Calculated properties

| Compound | Symmetry | Case | Functional | Calculated smallest direct gap [eV] |
|---|---|---|---|---|
| LuTaSe₄ | P2/c, monoclinic | -2% uniaxial deformation along [010] | DD-RSH-CAM | 1.247 |
| ordered Sc₀.₅Al₀.₅N | P3m1, trigonal | - | RS-DDH | 4.486 |